Relaxed structures from a DFT study of these cases:
- C on O's site with added H near the interface of amorphous SiO2 on amorphous InGaZnO4
- C on O's site near the interface of amorphous SiO2 on amorphous InGaZnO4

They can include metastable forms and reference structures, such as a clean host or a free molecule. Learned potentials proposed many of the starting structures, and made any amorphous part.

A periodic cell (CGa20In20O149Si35Zn20, charge +2), relaxed in r2SCAN:
245
Lattice="11 0 0 0 11 0 0 0 26.3236" pbc="T T T"
O 4.756 10.128 0.044
O 7.527 9.605 0.236
Si 9.234 9.891 0.209
O 6.742 1.682 0.328
Zn 0.529 5.65 0.396
O 4.704 3.515 0.479
O 2.13 2.36 0.641
O 1.692 7.316 0.581
Zn 8.782 2.038 0.667
O 9.655 5.959 0.711
O 2.035 10.229 0.697
Ga 6.302 10.973 0.747
O 9.477 0.321 0.844
In 5.47 5.476 0.895
O 10.084 8.807 1.096
Zn 2.682 3.825 1.856
Ga 0.958 8.607 1.87
In 1.633 0.817 1.992
In 8.96 7.302 2.085
O 8.917 3.215 2.206
O 0.907 4.673 2.153
C 7.087 6.025 2.417
O 4.023 5.251 2.519
O 6.004 10.628 2.499
Zn 4.512 9.341 2.715
Ga 10.573 3.558 2.865
O 2.689 8.455 2.859
O 10.943 7.388 3.114
O 0.667 10.17 3.098
O 3.358 0.039 3.188
O 0.429 1.965 3.241
O 5.867 2.639 3.177
O 6.888 5.369 3.447
Zn 7.741 2.546 3.548
O 3.146 2.898 3.613
Zn 3.618 6.872 3.639
O 8.277 8.698 3.632
Ga 4.734 3.975 3.69
Zn 0.757 5.8 3.947
Zn 7.438 10.35 3.879
In 5.017 0.977 4.056
O 5.113 8.059 4.145
Ga 2.193 9.9 4.153
O 8.51 0.894 4.342
O 10.304 4.461 4.518
In 10.62 0.626 4.67
In 9.955 8.206 4.837
O 2.387 6.117 4.928
Zn 6.827 7.694 4.872
Ga 2.567 2.218 5.241
O 6.05 10.641 5.268
O 1.76 0.565 5.364
O 4.804 4.643 5.403
O 7.287 3.17 5.526
In 8.362 4.916 5.521
O 8.423 6.902 5.509
O 2.716 9.022 5.666
O 10.706 9.841 5.765
O 4.298 1.874 5.886
Zn 4.877 9.198 6.023
O 0.155 6.973 6.103
O 10.185 1.873 6.349
O 1.895 3.585 6.345
Ga 3.199 5.017 6.309
Zn 10.902 3.679 6.397
In 8.035 1.332 6.46
Ga 1.89 7.536 6.463
Ga 5.65 3.531 6.715
O 6.223 7.977 6.955
O 9.511 4.834 7.311
In 2.007 10.487 7.271
O 3.047 6.449 7.417
O 8.254 10.5 7.392
O 6.17 1.833 7.586
O 6.686 4.931 7.573
Ga 10.162 6.6 7.648
Zn 10.103 9.798 7.643
O 4.207 10.144 7.627
Ga 4.529 0.959 7.679
O 4.059 3.937 7.872
Ga 7.514 8.899 7.891
O 2.749 1.313 8.111
O 9.205 8.084 8.128
O 1.508 8.594 8.094
Zn 10.397 1.656 8.428
Ga 2.407 3.07 8.423
Zn 5.727 6.643 8.396
O 8.525 2.272 8.461
O 0.344 10.989 8.496
Ga 7.964 4.068 8.661
O 0.561 3.253 8.767
O 0.459 6.103 8.857
Ga 6.791 1.523 9.435
In 2.327 7.032 9.395
O 4.378 7.672 9.48
O 6.882 9.168 9.604
O 5.02 0.762 9.667
Ga 10.797 4.633 9.75
In 4.779 9.647 9.808
O 6.617 3.355 9.907
Zn 4.829 4.14 9.861
O 8.968 4.979 9.924
Zn 0.914 9.724 10.058
O 3.122 3.072 10.211
O 6.3 6.151 10.396
O 3.501 5.59 10.559
O 2.837 10.171 10.73
O 7.657 0.756 10.848
O 10.289 10.425 10.865
In 3.116 1.178 10.99
In 8.349 9.708 10.985
O 1.38 8.056 11.071
Ga 7.935 5.895 11.236
Ga 4.791 6.763 11.32
O 9.762 2.597 11.416
O 0.547 5.003 11.381
Zn 2.379 4.306 11.527
O 8.96 7.361 11.664
Ga 10.559 0.972 11.872
In 7.734 2.669 11.872
O 1.26 1.675 11.967
O 4.774 8.558 12.003
O 5.682 2.535 12.315
In 0.144 6.96 12.365
O 7.588 4.677 12.572
Zn 10.561 3.894 12.665
In 2.692 8.98 12.738
O 7.591 9.527 12.903
O 3.583 1.134 13.049
O 4.565 5.765 13.053
O 9.9 0.11 13.43
O 2.462 4.2 13.449
O 2.186 6.905 13.366
Si 5.091 1.565 13.514
Ga 5.749 9.228 13.528
O 5.914 0.167 13.637
Zn 8.517 7.922 13.579
O 10.212 5.566 13.656
O 10.412 8.449 13.699
O 1.357 10.235 13.726
Zn 7.886 0.223 13.907
In 5.936 4.254 13.892
Si 3.111 5.661 13.881
In 1.894 2.072 14.006
O 8.196 2.144 14.031
O 10.837 2.719 14.157
Si 10.832 9.948 14.15
O 6.59 7.731 14.334
O 4.051 9.226 14.479
O 5.083 2.563 14.756
Si 9.446 2.603 14.998
Si 9.732 5.516 15.203
O 8.618 6.71 15.396
O 9.068 4.085 15.539
O 6.353 5.303 15.538
O 3.415 5.67 15.464
Si 6.958 6.754 15.591
O 10.391 10.095 15.721
O 2.068 2.054 15.982
Si 4.011 9.698 16.055
O 9.694 1.607 16.241
O 10.999 5.753 16.154
O 5.366 10.566 16.224
O 7.889 10.798 16.381
O 2.712 10.549 16.465
Si 9.495 0.058 16.659
O 4.368 3.728 17.02
Si 3.561 5.103 16.984
O 6.582 7.458 16.987
Si 2.433 1.02 17.136
O 4.139 8.46 17.071
Si 6.491 0.174 17.187
O 6.285 1.768 17.351
O 2.061 4.925 17.587
Si 0.57 5.543 17.639
Si 5.194 7.497 17.828
Si 4.941 2.521 17.898
O 4.417 6.096 17.939
O 3.764 1.414 17.997
O 1.229 0.935 18.215
O 9.862 10.821 18.204
O 0.627 7.027 18.288
O 10.579 4.602 18.52
O 6.456 10.491 18.651
Si 10.889 0.746 19.072
O 10.064 2.119 19.329
O 5.682 8.036 19.279
O 5.352 3.107 19.363
O 2.655 8.106 19.648
Si 1.19 7.415 19.734
Si 10.337 3.632 19.79
Si 5.899 9.55 19.833
O 3.112 4.086 20.343
O 4.424 9.945 20.403
O 0.263 0.071 20.489
O 0.194 8.447 20.478
Si 4.686 3.879 20.594
O 1.323 6.077 20.623
O 0.651 3.559 20.72
O 9.12 4.198 20.746
O 5.288 5.37 20.842
Si 3.376 8.828 20.914
Si 1.791 4.614 21.08
O 6.88 9.632 21.11
Si 0.632 9.755 21.336
O 2.208 9.609 21.723
O 4.076 7.645 21.814
O 4.881 3.031 21.963
Si 5.05 6.378 22.075
Si 8.808 3.96 22.309
O 6.149 0.827 22.407
O 7.453 3.138 22.534
O 6.523 6.92 22.46
Si 6.797 10.362 22.561
O 2.005 4.704 22.678
O 10.848 9.788 22.736
Si 6.059 2.364 22.831
O 10.092 3.276 23.002
O 8.911 8.012 23.022
O 8.336 10.589 23.035
O 8.584 5.378 23.211
O 4.458 5.502 23.347
Si 7.844 6.863 23.343
Si 9.449 9.502 23.437
O 5.976 9.513 23.652
Si 3.03 4.909 23.883
O 5.692 2.491 24.408
Si 10.641 3.222 24.53
O 0.81 2.114 24.687
O 3.046 3.49 24.691
O 2.536 6.09 24.903
O 7.438 6.92 24.937
O 9.693 9.602 25.022
O 3.037 0.735 25.096
O 0.042 4.705 25.062
O 2.953 8.86 25.055
Si 2.299 2.191 25.329
In 6.019 8.47 25.34
O 9.284 2.933 25.396
In 8.752 5.044 25.506
Si 2.897 7.391 25.787
Si 3.164 10.29 25.845
Si 5.954 2.958 25.927
O 6.896 4.298 25.977
O 4.502 7.202 26.274

A periodic cell (CGa20In20O149Si35Zn20, charge +3, net moment 1 μB), relaxed in r2SCAN:
245
Lattice="11 0 0 0 11 0 0 0 26.3236" pbc="T T T"
O 4.768 10.152 0.048
Si 9.333 9.967 0.131
O 7.653 9.774 0.223
O 6.794 1.682 0.311
O 4.651 3.362 0.44
Zn 0.471 5.652 0.453
O 1.921 2.322 0.62
O 1.671 7.304 0.581
O 9.803 0.439 0.685
Zn 8.758 2.089 0.657
O 2.001 10.229 0.707
In 5.22 5.366 0.777
O 9.559 5.966 0.78
Ga 6.299 10.995 0.775
O 10.159 8.911 1.057
In 0.802 0.717 1.549
Ga 1.042 8.579 1.919
Zn 2.45 3.606 1.993
In 9.003 7.451 2.013
O 8.838 3.226 2.201
O 0.816 4.679 2.187
C 6.972 6.088 2.243
O 4.006 5.23 2.497
O 6.104 10.616 2.518
Zn 4.568 9.356 2.818
Ga 10.471 3.587 2.92
O 2.71 8.457 2.861
O 0.288 1.946 3.141
O 10.938 7.387 3.096
O 0.649 10.173 3.077
O 5.826 2.656 3.185
O 6.955 5.438 3.231
O 3.538 10.975 3.303
Zn 7.705 2.551 3.581
Zn 3.597 6.868 3.627
O 8.291 8.647 3.559
O 3.061 2.965 3.712
Ga 4.65 3.951 3.706
Zn 7.499 10.312 3.907
Zn 0.714 5.796 4.021
In 5.113 0.955 4.13
Ga 2.216 10.022 4.109
O 5.113 8.021 4.192
O 8.517 0.893 4.341
O 10.278 4.441 4.58
In 10.63 0.662 4.707
In 9.945 8.181 4.843
O 2.393 6.104 4.925
Zn 6.776 7.627 4.96
Ga 2.599 2.205 5.323
O 6.151 10.6 5.327
O 1.734 0.592 5.374
O 4.841 4.664 5.396
O 8.403 6.828 5.379
O 7.285 3.138 5.521
O 2.688 9.068 5.631
In 8.356 4.872 5.702
O 10.613 9.854 5.749
O 4.348 1.893 5.909
Zn 4.875 9.204 6.047
O 0.172 6.961 6.079
Ga 3.237 5.04 6.328
O 10.179 1.882 6.381
O 1.929 3.602 6.401
Ga 1.917 7.557 6.428
In 8.04 1.305 6.486
Zn 10.941 3.669 6.471
Ga 5.651 3.511 6.725
O 6.253 7.973 6.987
In 2.031 10.477 7.284
O 9.591 4.849 7.379
O 3.094 6.498 7.398
O 6.763 4.903 7.542
O 8.274 10.53 7.507
O 6.19 1.824 7.612
O 4.215 10.14 7.642
Ga 4.552 0.951 7.735
Ga 10.243 6.616 7.678
Zn 10.131 9.797 7.66
O 4.096 3.964 7.884
Ga 7.532 8.914 7.937
O 2.764 1.335 8.07
O 9.222 8.073 8.07
O 1.484 8.578 8.055
Ga 2.422 3.085 8.434
Zn 5.745 6.678 8.444
Zn 10.399 1.642 8.48
O 8.539 2.277 8.494
O 0.374 10.987 8.508
Ga 7.965 4.057 8.732
O 0.569 3.244 8.79
O 0.515 6.088 8.877
In 2.344 7.066 9.391
Ga 6.813 1.519 9.46
O 4.38 7.699 9.504
O 5.027 0.766 9.688
O 6.897 9.147 9.65
Ga 10.803 4.63 9.768
O 6.614 3.355 9.928
Zn 4.835 4.153 9.896
In 4.802 9.658 9.881
O 8.976 5.007 9.95
Zn 0.916 9.767 10.108
O 3.13 3.08 10.215
O 6.294 6.148 10.395
O 3.502 5.604 10.562
O 2.842 10.197 10.754
O 7.647 0.759 10.887
O 10.281 10.474 10.867
In 3.115 1.202 11.034
In 8.357 9.72 11.04
O 1.38 8.081 11.069
Ga 7.933 5.918 11.258
Ga 4.787 6.772 11.341
O 9.745 2.623 11.425
O 0.546 5.02 11.396
Zn 2.376 4.326 11.53
O 8.947 7.396 11.67
Ga 10.551 1.008 11.899
In 7.72 2.672 11.914
O 1.254 1.712 11.979
O 4.782 8.577 12.017
O 5.66 2.552 12.326
In 0.148 6.983 12.37
O 7.57 4.695 12.581
Zn 10.541 3.925 12.673
In 2.693 9.001 12.765
O 7.598 9.545 12.955
O 3.572 1.152 13.084
O 4.565 5.784 13.06
O 9.893 0.133 13.443
O 2.187 6.927 13.368
Si 5.085 1.582 13.535
O 2.464 4.223 13.452
O 5.908 0.183 13.646
O 10.18 5.6 13.648
Zn 8.52 7.932 13.608
Ga 5.751 9.243 13.557
O 10.416 8.472 13.7
O 1.353 10.263 13.73
In 5.93 4.275 13.919
Si 3.11 5.682 13.887
Zn 7.876 0.236 13.975
In 1.884 2.109 14.02
O 8.188 2.165 14.053
O 10.827 2.747 14.159
Si 10.829 9.971 14.159
O 6.576 7.726 14.338
O 4.048 9.244 14.497
O 5.096 2.577 14.778
Si 9.442 2.631 15.011
Si 9.727 5.544 15.204
O 8.615 6.738 15.414
O 9.067 4.114 15.549
O 3.42 5.691 15.468
O 6.36 5.313 15.565
Si 6.952 6.769 15.607
O 10.389 10.113 15.73
O 2.082 2.1 15.99
O 0.015 5.779 16.125
Si 4.003 9.726 16.072
O 9.7 1.632 16.247
O 5.363 10.59 16.235
O 7.886 10.831 16.366
O 2.707 10.585 16.472
Si 9.495 0.083 16.662
O 4.375 3.749 17.026
Si 3.561 5.119 16.987
O 6.57 7.486 16.994
Si 2.43 1.058 17.14
O 4.13 8.492 17.093
Si 6.492 0.194 17.194
O 6.285 1.785 17.377
O 2.059 4.931 17.582
Si 0.577 5.571 17.614
Si 5.184 7.517 17.837
Si 4.939 2.543 17.911
O 4.407 6.118 17.946
O 3.757 1.441 18.013
O 1.21 0.987 18.201
O 9.847 10.858 18.211
O 0.656 7.057 18.253
O 10.562 4.655 18.495
O 6.479 10.493 18.651
Si 10.871 0.805 19.059
O 10.035 2.174 19.312
O 5.681 8.044 19.293
O 5.341 3.14 19.376
O 2.675 8.13 19.634
Si 1.2 7.456 19.7
Si 10.316 3.689 19.764
Si 5.914 9.558 19.833
O 3.102 4.153 20.349
O 0.203 8.515 20.405
O 4.446 9.967 20.41
O 0.259 0.146 20.48
Si 4.671 3.919 20.597
O 1.302 6.135 20.624
O 0.631 3.609 20.692
O 9.106 4.272 20.726
O 5.296 5.401 20.862
Si 3.379 8.861 20.901
Si 1.764 4.665 21.064
O 6.895 9.631 21.115
Si 0.639 9.808 21.28
O 2.208 9.659 21.689
O 4.044 7.672 21.828
O 4.851 3.064 21.968
Si 5.018 6.408 22.084
O 6.162 0.863 22.34
Si 8.78 4.024 22.28
O 7.434 3.189 22.494
O 6.47 6.979 22.513
Si 6.802 10.402 22.54
O 1.955 4.726 22.674
O 10.847 9.808 22.676
Si 6.056 2.39 22.788
O 10.065 3.356 22.988
O 8.889 8.05 23.011
O 8.336 10.632 23.033
O 8.534 5.423 23.222
O 4.422 5.516 23.35
Si 7.817 6.915 23.348
Si 9.457 9.538 23.382
O 5.969 9.597 23.662
Si 2.986 4.929 23.867
O 5.73 2.477 24.381
Si 10.588 3.275 24.516
O 0.755 2.158 24.644
O 2.994 3.523 24.706
O 2.5 6.117 24.885
O 7.431 6.985 24.959
O 9.768 9.641 24.961
O 2.997 0.764 25.121
O 10.957 4.751 25.109
O 2.968 8.886 25.084
Si 2.236 2.219 25.324
In 5.974 8.514 25.311
O 9.213 2.972 25.366
In 8.679 5.087 25.512
Si 2.863 7.406 25.778
Si 5.949 2.918 25.904
Si 3.151 10.326 25.88
O 6.806 4.333 26.016
O 4.482 7.189 26.258

A periodic cell (CGa20In20O149Si35Zn20, charge +3, net moment 1 μB), relaxed in r2SCAN:
245
Lattice="11 0 0 0 11 0 0 0 26.3236" pbc="T T T"
Si 9.116 9.624 0.239
O 6.73 1.848 0.448
Zn 0.918 5.681 0.369
O 7.506 9.117 0.359
O 4.726 3.765 0.53
O 1.708 7.501 0.5
Zn 8.803 2.074 0.612
O 8.707 0.159 0.71
O 2.277 2.533 0.721
Ga 6.703 10.981 0.733
In 5.408 5.736 0.934
O 2.922 10.633 0.919
O 10.216 8.86 1.097
C 9.144 6.122 1.173
Zn 2.937 3.907 2.049
Ga 0.879 8.583 1.964
O 9.03 3.288 2.101
O 0.987 4.732 2.066
In 2.037 1.043 2.246
Zn 4.241 9.716 2.193
O 9.148 6.197 2.291
O 5.992 10.6 2.39
O 4.194 5.316 2.705
In 6.618 7.465 2.729
Ga 10.707 3.549 2.805
O 2.848 8.47 2.803
O 0.871 10.238 2.977
O 0.319 1.872 3.096
O 5.948 2.772 3.178
O 0.244 7.425 3.244
Zn 7.83 2.466 3.361
O 3.018 2.587 3.517
O 8.126 8.579 3.508
O 3.511 10.981 3.53
Ga 5.437 4.415 3.811
Zn 3.648 6.994 3.779
Zn 7.406 10.267 3.871
O 6.916 5.553 3.982
In 5.103 1.137 4.114
Zn 0.791 5.811 4.109
O 8.496 0.858 4.185
Ga 2.233 9.797 4.172
O 5.301 7.907 4.439
O 10.423 4.389 4.48
In 10.596 0.593 4.604
In 9.825 8.061 4.614
O 2.463 6.077 4.985
Ga 2.555 2.146 5.253
In 8.483 4.779 5.32
O 6.196 10.805 5.32
O 1.657 0.529 5.422
O 4.775 4.554 5.511
O 7.25 3.112 5.6
Zn 6.644 6.971 5.571
O 10.43 9.762 5.56
O 2.686 8.95 5.697
O 8.573 6.811 5.793
O 4.248 1.825 5.959
O 0.154 6.955 6.037
Zn 5.043 9.269 5.998
O 10.056 1.795 6.308
In 7.906 1.205 6.369
O 1.871 3.512 6.355
Ga 3.172 4.95 6.362
Zn 10.881 3.548 6.508
Ga 1.861 7.478 6.507
Ga 5.652 3.496 6.798
O 6.194 7.945 7.19
O 9.429 4.713 7.277
In 2.034 10.439 7.277
O 3.01 6.382 7.478
Ga 10.004 6.566 7.468
Zn 10.065 9.74 7.468
O 8.2 10.51 7.527
O 6.134 1.813 7.65
O 4.251 10.124 7.597
Ga 4.505 0.946 7.735
O 6.579 4.922 7.707
O 4.001 3.863 7.927
Ga 7.551 8.874 8.043
O 1.513 8.571 8.126
O 9.228 8.076 8.215
O 2.725 1.228 8.253
Zn 10.291 1.547 8.388
Ga 2.349 3.011 8.438
O 0.285 10.913 8.4
O 8.468 2.223 8.522
Ga 7.955 4.032 8.631
Zn 5.66 6.587 8.555
O 0.492 3.193 8.73
O 0.364 6.082 8.727
In 2.244 6.952 9.406
Ga 6.812 1.483 9.46
O 4.295 7.651 9.556
O 5.017 0.719 9.727
Ga 10.756 4.642 9.671
O 6.86 9.141 9.728
In 4.756 9.615 9.822
Zn 4.779 4.088 9.853
O 8.924 4.953 9.92
O 6.575 3.305 10.001
Zn 0.833 9.634 9.956
O 3.061 3.041 10.241
O 6.268 6.156 10.476
O 3.475 5.546 10.585
O 2.789 10.112 10.73
O 10.264 10.417 10.828
In 3.018 1.118 10.906
O 7.605 0.76 10.966
O 1.332 8.025 11.058
In 8.34 9.704 11.061
Ga 7.939 5.919 11.209
O 0.518 5.005 11.315
Ga 4.728 6.762 11.339
O 9.767 2.593 11.412
Zn 2.336 4.277 11.543
O 8.949 7.372 11.692
Ga 10.527 0.952 11.833
In 7.762 2.701 11.867
O 1.224 1.644 11.958
O 4.751 8.547 12.038
In 0.118 6.945 12.347
O 5.678 2.664 12.503
Zn 10.585 3.89 12.634
O 7.643 4.704 12.576
In 2.657 8.973 12.712
O 3.558 1.145 13.001
O 7.575 9.505 12.988
O 4.536 5.768 13.073
O 9.886 0.102 13.408
O 2.166 6.897 13.366
Si 5.04 1.502 13.497
O 2.426 4.186 13.467
O 5.897 0.166 13.621
Zn 8.528 7.906 13.617
Ga 5.734 9.175 13.55
O 10.244 5.55 13.658
O 10.429 8.451 13.694
O 1.36 10.267 13.733
Zn 7.886 0.225 13.934
In 6.003 4.425 13.855
Si 3.073 5.647 13.891
In 1.821 1.996 13.982
O 8.178 2.157 14.041
Si 10.831 9.953 14.136
O 10.823 2.724 14.152
O 6.568 7.682 14.388
O 4.032 9.217 14.478
O 5.087 2.635 14.682
Si 9.435 2.615 14.997
Si 9.775 5.514 15.205
O 8.653 6.707 15.395
O 3.424 5.67 15.468
O 9.084 4.098 15.55
O 6.394 5.276 15.602
Si 7.001 6.738 15.645
O 10.395 10.105 15.705
O 2.168 1.988 15.941
Si 4.02 9.68 16.05
O 9.7 1.62 16.238
O 0.043 5.759 16.152
O 5.34 10.619 16.155
O 7.884 10.828 16.292
O 2.715 10.486 16.519
Si 9.492 0.067 16.63
O 4.383 3.717 16.992
Si 3.59 5.114 16.986
Si 6.487 0.203 17.105
Si 2.449 0.976 17.142
O 6.669 7.419 17.06
O 4.243 8.455 17.059
O 6.27 1.797 17.272
O 2.099 4.936 17.609
Si 0.604 5.551 17.643
Si 4.944 2.52 17.903
O 4.463 6.097 17.939
Si 5.259 7.495 17.863
O 3.77 1.409 18.006
O 1.222 0.906 18.193
O 9.829 10.811 18.176
O 0.639 7.03 18.306
O 10.607 4.586 18.492
O 6.473 10.507 18.55
Si 10.882 0.699 19.053
O 10.101 2.094 19.318
O 5.719 8.088 19.306
O 5.388 3.092 19.358
O 2.676 8.214 19.584
Si 1.275 7.408 19.728
Si 10.368 3.612 19.753
Si 5.927 9.636 19.786
O 4.45 10.049 20.331
O 3.13 3.818 20.447
O 1.586 6.035 20.512
O 0.221 10.983 20.457
Si 4.725 3.834 20.615
O 0.273 8.345 20.591
O 0.648 3.589 20.723
O 9.138 4.149 20.705
O 5.129 5.402 20.747
Si 3.407 8.932 20.847
O 6.93 9.871 21.018
Si 1.856 4.562 21.073
Si 0.661 9.725 21.363
O 4.121 7.756 21.74
O 2.253 9.69 21.694
O 5.106 3.095 22.001
Si 5.048 6.455 21.959
O 6.588 6.871 22.211
Si 8.912 3.963 22.279
O 7.663 3.025 22.616
Si 6.882 10.406 22.551
O 6.152 0.837 22.741
O 2.018 4.756 22.677
O 10.921 9.785 22.794
O 8.949 8.046 22.864
Si 6.195 2.423 22.967
O 10.255 3.474 23.041
O 8.435 10.649 22.974
O 8.619 5.411 23.079
Si 7.868 6.904 23.143
O 4.472 5.668 23.3
Si 9.475 9.502 23.408
O 6.202 9.283 23.465
Si 3.032 5.141 23.85
O 5.839 2.818 24.505
Si 10.672 3.396 24.599
O 2.439 6.414 24.718
O 7.481 6.878 24.747
O 0.895 2.393 24.833
O 3.058 3.826 24.816
O 3.182 1.04 25.028
O 9.566 9.493 25.016
O 2.987 9.208 25.078
O 10.856 4.94 25.247
In 8.654 5.146 25.337
In 6.083 8.477 25.273
Si 2.418 2.447 25.427
O 9.275 3.024 25.357
Si 2.873 7.68 25.663
Si 3.551 10.622 25.755
O 5.182 10.384 25.957
Si 6.012 3.144 26.08
O 4.446 7.35 26.11
O 6.983 4.484 26.284

A periodic cell (CGa20In20O149Si35Zn20, charge +3, net moment 1 μB), relaxed in r2SCAN:
245
Lattice="11 0 0 0 11 0 0 0 26.3236" pbc="T T T"
O 4.78 10.134 0.034
Si 9.286 9.943 0.179
O 6.796 1.66 0.326
O 7.582 9.62 0.259
O 4.694 3.378 0.455
Zn 0.452 5.686 0.471
O 1.679 7.313 0.586
Zn 8.819 2.056 0.682
O 2.107 2.389 0.684
O 2.062 10.23 0.726
O 9.559 0.357 0.833
In 5.263 5.377 0.751
O 9.54 5.938 0.823
Ga 6.327 10.964 0.762
O 10.162 8.848 1.035
Ga 0.992 8.628 1.88
In 1.618 0.819 2.009
Zn 2.538 3.825 1.955
In 8.988 7.441 2.035
O 8.883 3.196 2.245
O 0.816 4.699 2.203
C 6.97 6.06 2.265
O 4.011 5.201 2.485
O 6.008 10.605 2.505
Zn 4.511 9.323 2.73
Ga 10.521 3.545 2.935
O 2.689 8.445 2.868
O 10.927 7.404 3.118
O 0.677 10.172 3.112
O 3.361 0.032 3.208
O 5.834 2.608 3.189
O 6.943 5.382 3.236
O 0.402 1.955 3.26
Zn 7.716 2.507 3.575
Zn 3.587 6.841 3.629
O 8.271 8.654 3.574
O 3.068 2.896 3.658
Ga 4.662 3.905 3.696
Zn 7.431 10.303 3.891
Zn 0.686 5.807 4.029
In 5.031 0.925 4.086
O 5.11 7.985 4.091
Ga 2.196 9.899 4.176
O 8.492 0.845 4.368
O 10.282 4.425 4.59
In 10.613 0.6 4.685
O 2.385 6.076 4.924
Zn 6.754 7.63 4.913
In 9.918 8.162 4.863
Ga 2.567 2.179 5.302
O 6.03 10.543 5.266
O 1.757 0.529 5.395
O 4.825 4.625 5.383
O 8.371 6.815 5.368
O 7.283 3.123 5.521
In 8.356 4.857 5.669
O 2.746 8.994 5.668
O 10.686 9.801 5.754
O 4.319 1.855 5.891
O 0.157 6.923 6.088
Zn 4.851 9.162 6.075
Ga 3.225 5.001 6.321
O 10.194 1.836 6.375
O 1.914 3.57 6.385
Zn 10.924 3.638 6.45
In 8.058 1.31 6.497
Ga 1.901 7.507 6.453
Ga 5.652 3.49 6.718
O 6.23 7.943 6.968
In 2.022 10.452 7.31
O 9.563 4.816 7.372
O 3.078 6.444 7.411
O 8.27 10.467 7.394
O 6.742 4.888 7.543
O 6.181 1.796 7.602
Zn 10.123 9.764 7.649
Ga 4.536 0.935 7.723
Ga 10.226 6.577 7.688
O 4.204 10.122 7.668
O 4.088 3.925 7.873
Ga 7.518 8.883 7.913
O 2.751 1.31 8.087
O 9.207 8.041 8.063
O 1.481 8.545 8.057
Ga 2.414 3.062 8.435
Zn 5.733 6.641 8.433
Zn 10.403 1.619 8.481
O 8.535 2.253 8.489
O 0.354 10.95 8.52
Ga 7.965 4.042 8.717
O 0.562 3.222 8.788
O 0.505 6.06 8.882
In 2.338 7.038 9.402
Ga 6.786 1.51 9.465
O 4.377 7.676 9.496
O 6.897 9.159 9.624
O 5.013 0.756 9.69
Ga 10.8 4.6 9.78
O 6.61 3.345 9.919
Zn 4.827 4.13 9.892
O 8.975 4.984 9.947
In 4.794 9.64 9.874
Zn 0.905 9.747 10.129
O 3.122 3.065 10.216
O 6.3 6.141 10.394
O 3.507 5.583 10.565
O 2.835 10.176 10.756
O 7.645 0.748 10.876
O 10.274 10.46 10.882
In 3.111 1.183 11.033
In 8.348 9.709 11.036
O 1.376 8.058 11.071
Ga 7.935 5.899 11.256
Ga 4.793 6.754 11.34
O 9.751 2.608 11.428
O 0.548 5 11.402
Zn 2.379 4.306 11.538
O 8.951 7.375 11.67
Ga 10.552 0.993 11.914
In 7.726 2.653 11.916
O 1.255 1.695 11.987
O 4.785 8.561 12.01
O 5.664 2.534 12.32
In 0.148 6.963 12.378
O 7.574 4.675 12.58
Zn 10.546 3.907 12.683
In 2.696 8.981 12.767
O 7.6 9.53 12.952
O 3.575 1.134 13.082
O 4.568 5.768 13.06
O 2.19 6.909 13.369
O 9.893 0.116 13.456
Si 5.088 1.565 13.53
O 2.468 4.204 13.458
O 5.912 0.168 13.643
Zn 8.521 7.915 13.605
Ga 5.754 9.226 13.553
O 10.19 5.58 13.66
O 10.416 8.454 13.704
O 1.353 10.243 13.728
In 5.934 4.258 13.918
Si 3.115 5.665 13.891
Zn 7.877 0.216 13.993
In 1.891 2.09 14.031
O 8.191 2.148 14.056
O 10.83 2.724 14.163
Si 10.832 9.952 14.164
O 6.58 7.707 14.332
O 4.052 9.223 14.491
O 5.094 2.562 14.772
Si 9.446 2.611 15.018
Si 9.731 5.527 15.215
O 8.618 6.72 15.413
O 3.425 5.674 15.471
O 9.072 4.095 15.554
O 6.363 5.297 15.564
Si 6.955 6.753 15.605
O 10.399 10.093 15.736
O 2.068 2.075 16.004
O 0.012 5.765 16.145
Si 4.009 9.704 16.067
O 5.372 10.564 16.226
O 9.705 1.613 16.253
O 7.893 10.813 16.357
O 2.715 10.566 16.465
Si 9.502 0.063 16.667
O 4.373 3.729 17.026
Si 3.565 5.102 16.991
O 6.573 7.473 16.988
Si 2.433 1.031 17.149
O 4.131 8.469 17.086
Si 6.497 0.176 17.187
O 6.286 1.767 17.362
O 2.064 4.923 17.588
Si 0.579 5.552 17.633
Si 5.188 7.5 17.834
Si 4.944 2.524 17.909
O 4.417 6.098 17.945
O 3.764 1.419 18.012
O 1.222 0.937 18.219
O 9.848 10.831 18.215
O 0.644 7.035 18.28
O 10.578 4.618 18.51
O 6.484 10.479 18.643
Si 10.879 0.762 19.075
O 10.056 2.138 19.324
O 5.684 8.032 19.286
O 5.359 3.119 19.37
O 2.67 8.113 19.642
Si 1.202 7.427 19.726
Si 10.342 3.65 19.779
Si 5.914 9.547 19.825
O 3.125 4.109 20.359
O 4.442 9.959 20.391
O 0.251 0.096 20.496
O 0.209 8.468 20.459
Si 4.698 3.9 20.597
O 1.327 6.094 20.628
O 0.659 3.568 20.704
O 9.139 4.229 20.748
O 5.303 5.392 20.846
Si 3.387 8.848 20.9
Si 1.79 4.628 21.076
O 6.892 9.617 21.105
Si 0.646 9.774 21.318
O 2.222 9.641 21.703
O 4.073 7.667 21.819
O 4.904 3.06 21.972
Si 5.044 6.401 22.072
Si 8.824 3.988 22.305
O 6.163 0.838 22.358
O 7.487 3.138 22.523
O 6.506 6.955 22.483
Si 6.819 10.38 22.536
O 1.985 4.703 22.683
O 10.874 9.785 22.727
Si 6.09 2.368 22.803
O 10.114 3.341 23.026
O 8.909 8.036 23.027
O 8.362 10.621 22.989
O 8.565 5.399 23.215
O 4.45 5.519 23.345
Si 7.843 6.888 23.336
Si 9.463 9.53 23.405
O 6.012 9.559 23.663
Si 3.021 4.925 23.871
O 5.752 2.47 24.392
Si 10.62 3.287 24.564
O 0.797 2.193 24.744
O 3.047 3.526 24.716
O 2.527 6.11 24.891
O 7.442 6.935 24.945
O 9.704 9.657 24.989
O 3.025 0.769 25.14
O 10.969 4.783 25.125
O 2.956 8.879 25.071
In 6.034 8.498 25.331
Si 2.297 2.235 25.37
O 9.244 2.985 25.405
In 8.698 5.088 25.517
Si 2.873 7.405 25.779
Si 5.982 2.904 25.917
Si 3.175 10.311 25.861
O 6.84 4.319 26.023
O 4.49 7.198 26.274
